La2PdAl7 in No. 115
functional: r2SCAN
ρ_calc: 4.61 g/cc

Sr2RhAu3Ge4 in P-4m2
functional: r2SCAN
ρ_calc: 9.24 g/cc

RhZnGe in No. 129
functional: r2SCAN
ρ_calc: 9.02 g/cc

NiIrPt6 in No. 139
functional: r2SCAN
ρ_calc: 20.1 g/cc